First-principles data

Compound	Symmetry	System	Functional	Remark	Mean size of an atom's magnetic moment [μB]	Largest size of an atom's magnetic moment [μB]
cubic Ni3Al (trinickel aluminide)	Pm-3m	anti-site disordering, long-range order parameter 0.49, where 1 is ordered and 0 random, begun with parallel moments	GGA-PBEsol	any ferromagnetism of this host is weak, and may not be real	0.06	0.40
cubic CoAl (cobalt aluminide)	Pm-3m	random vacancies on the Al sublattice, 6.1 per 100 lattice sites, or 12% of the Al sites, begun with parallel moments	r2SCAN on PBEsol geometries	some moments ended antiparallel, which may not be the lowest order; not fully relaxed; this functional tends to overestimate metals' moments	0.12	1.76
cubic CoSi (cobalt monosilicide)	P2_13	randomly distributed N interstitials, 12.0 per 100 lattice sites, begun with parallel moments	GGA-PBEsol	not fully relaxed	0.00	0.16
orthorhombic Co2Si (dicobalt silicide)	Pnma	randomly distributed O interstitials, 6.2 per 100 lattice sites, begun with parallel moments	GGA-PBEsol	any ferromagnetism of this host is weak, and may not be real	0.35	1.07
amorphous Co20Si80	-	melt-quenched, begun with parallel moments	GGA-PBEsol	not fully relaxed; a learned potential made the glass	0.00	0.00
Ni3Si	Pm-3m	antisite disorder, long-range order parameter 0.74, where 1 is ordered and 0 random, begun with parallel moments	GGA-PBEsol	-	0.02	0.37
orthorhombic Ni2Si (dinickel silicide)	Pnma	random vacancies on the Si sublattice, 12.0 per 100 lattice sites, or 36% of the Si sites, begun with parallel moments	r2SCAN on PBEsol geometries	the lattice partly rebuilt itself on relaxing; not fully relaxed; this functional tends to overestimate metals' moments	0.04	0.73
hexagonal VSi2 (vanadium disilicide)	P6_222	random vacancies on the Si sublattice, 12.2 per 100 lattice sites, or 18% of the Si sites, begun with parallel moments	r2SCAN on PBEsol geometries	some moments ended antiparallel, which may not be the lowest order; the lattice partly rebuilt itself on relaxing; a cell changed shape, which a film might not allow; this functional tends to overestimate metals' moments	0.09	1.36